amorphous Si3N4 at surface coverages of 4.3 nm⁻² for NH2 and 4.3 nm⁻² for NH, band of the scissor of NH2 bonded to Si (4 modes per cell) at the reacting site before the step N-H* + HfCl4 → N-HfCl3* + HCl, simulation cell of 1.2 nm² / DFT (PBEsol) (remark: not checked against measurements; one small patch, and a learned potential made the glass; rough, from few k-points) / infrared intensity (per cell, summed over both in-plane directions) 95 km/mol
amorphous InGaZnO4 with 6.9 OH/nm², band of the rock of CH3 bonded to Al (2 modes per cell) at the reacting site before the step O-AlMe(OiPr)* + H2O → O-Al(OH)(OiPr)* + CH4 (earlier: AlMe2(OiPr) monomer binds at O-H and loses Me as CH4), simulation cell of 1.2 nm² / r²SCAN+rVV10 (remark: not checked against measurements; one small patch, and a learned potential made the glass) / infrared intensity (per cell, field normal to the surface) 2.9 km/mol
α-cristobalite SiO2(101) with 4.9 single silanols per nm², band of the antisymmetric Si-O stretch of O bonded to two Si (one mode per cell) at the reacting site before the step O-SiMe3* + SiH2(NEt2)2 → O-SiH2(NEt2)* + SiMe3(NEt2) (earlier: SiMe3(NMe2) binds at O-H and loses NMe2 as HNMe2), 1.6 nm² cell / DFT (PBEsol) (remark: not checked against measurements; rough, from few k-points) / infrared intensity (per cell, summed over both in-plane directions) 14 km/mol
bare Rh(111), band of the symmetric C-H stretch of CH3 bonded to O (one mode per cell) at the reacting site before the step OMe* → O* + CH3* (earlier: OMe is adsorbed alone), 1.0 nm² cell / rev-vdW-DF2 (remark: not checked against measurements) / infrared intensity (per cell, field normal to the surface) 20 km/mol
bare buckled-dimer Si(100)-p(2×2) surface, band of the Hf-N stretch of N bonded to two C and Hf (mixed with the rock of CH3 bonded to C; 2 modes per cell) at the reacting site after the step Hf(NEtMe)4 → Hf(NEtMe)3* + NEtMe*, simulation cell of 1.2 nm² / r²SCAN+rVV10 (remark: not checked against measurements; the product may have lower forms) / infrared intensity (per cell, field normal to the surface) 5.4 km/mol
bare Ir(111), band of the Ir-Si stretch of Si bonded to three C and Ir (mixed with the skeletal bend at Si bonded to three C and Ir; one mode per cell) at the reacting site before the step SiMe3* → SiMe2* + Me* (earlier: SiMe3(NMe2) dissociates at its bond to NMe2), 1.0 nm² cell / r²SCAN+rVV10 (remark: not checked against measurements) / infrared intensity (per cell, field normal to the surface) 5.7 km/mol
pristine Ru(0001), band of the umbrella of CH3 bonded to C (2 modes per cell) at the reacting site after the step ZnEt2 → ZnEt* + Et*, simulation cell of 1.0 nm² / rev-vdW-DF2 (remark: not checked against measurements; the product may have lower forms) / infrared intensity (per cell, field normal to the surface) 3.8 km/mol
bare Mo(110), band of the symmetric C-H stretch of CH3 bonded to N (one mode per cell) at the reacting site after the step SiMe3(NMe2) → SiMe3* + NMe2*, 1.1 nm² cell / r²SCAN+rVV10 (remark: not checked against measurements; the product may have lower forms) / infrared intensity (per cell, field normal to the surface) 0.9 km/mol
hydroxylated monoclinic HfO2(-111), with 2.3 terminal OH and 2.3 bridging OH per nm², band of the bend of OH bonded to two Hf (mixed with the Hf-O stretch of OH bonded to two Hf; the lower in wavenumber of 2 such; one mode per cell) at the reacting site before the step O-HfCl3* + H2O → O-HfCl2(OH)* + HCl (earlier: HfCl4 binds at O-H and loses Cl as HCl), 1.3 nm² cell / DFT (PBEsol) (remark: not checked against measurements; rough, from few k-points) / infrared intensity (per cell, summed over both in-plane directions) 100 km/mol
4H-SiC(0001):H (1 H per top Si), band of the bend of SiH bonded to three C (8 modes per cell) at the reacting site after the step Si-H* + Hf(NMe2)4 → Si-Hf(NMe2)3* + HNMe2, simulation cell of 1.0 nm² / rev-vdW-DF2 (remark: not checked against measurements; the product may have lower forms; less sure, as it couples to atoms that were held) / infrared intensity (per cell, field normal to the surface) 1.4 km/mol